[WC] LiAlGeO4 (I-4): mean electron mass = 0.46 m_e
[PBEsol] BaAlGeH (P3m1), +2% biaxial strain in the (0001) plane: mean electron mass = 0.25 m_e
[LDA] NaCl-type CaSe: mean electron mass = 0.36 m_e
[PBE] tetragonal PbTiO3 (P4mm) (remark: doubtful: it relaxed to a cell whose proportions differ from the given one's by over 8%): mean electron mass = 1.03 m_e
[LDA] ordered Sc₀.₅In₀.₅N (I4̄2d): mean electron mass = 0.47 m_e
[LDA] B2NP (P-4m2), -1.5% biaxial strain in the (001) plane (remark: doubtful): mean electron mass = 0.32 m_e
[r²SCAN] Rb2Te (Fm-3m), on the lattice of Rb2Se: mean electron mass = 0.31 m_e
[rSCAN] NaInSe₂ (R3̄m): mean electron mass = 0.35 m_e